DFT results

With ωB97X-D3(BJ), we obtain for gaseous CrO2F (name: fluorodioxochromium) a Cr–O distance (center to ligand) of 1.552 Å, a Cr–F separation of 1.732 Å, a F–Cr–O interatomic angle of 122 ° and an oxygen–chromium–oxygen angle of 115 °.
Calculations on the transition state of the gas-phase oxygen transfer CrO2Cl2 + CO → CrOCl2 + CO2 (along the singlet reaction coordinate) with ωB97X-D3(BJ) (remark: spin-contaminated) yield a length of the breaking Cr–O bond of 1.65 Å, a MBO(Cr–O) for the breaking bond of 1.27, a r(C–O) for the bond being formed of 1.81 Å and a Mayer bond order between the bond-forming C and O atoms of 0.43.
With ωB97X-D3(BJ), we obtain for gaseous CrOF3 (name: trifluorooxochromium) a Cr–O separation of 1.515 Å, a minimum center–ligand bond length r(Cr–F) of 1.708 Å, a longest center-to-ligand Cr–F distance of 1.715 Å, a θ<sub>min</sub>(F–Cr–F) of 103 °, a θ<sub>max</sub>(F–Cr–F) of 112 ° and a smallest F–Cr–O bond angle of 105 °.
Calculations on gaseous CrOF4 (name: tetrafluorooxochromium) with ωB97X-D3(BJ) yield a Cr–O separation of 1.500 Å, a Cr–F distance (center to ligand) of 1.720 Å, a θ<sub>min</sub>(F–Cr–F) of 86 °, a θ<sub>max</sub>(F–Cr–F) of 150 ° and a F–Cr–O interatomic angle of 105 °.